Simulation summary

MEAM (force field) gives D022 VPt3 (-2.4% biaxial strain in the (001) plane) a strain energy of 20.18 meV/atom and a mean in-plane normal stress in the tension-positive convention of -9.618 GPa.

CHGNet 0.3.0 (machine-learned potential) gives beta-PbO2 (space group P42/mnm) (+1% biaxial strain in the (001) plane) a strain energy of 1.345 meV/atom and a mean in-plane normal stress in the tension-positive convention of 1.221 GPa.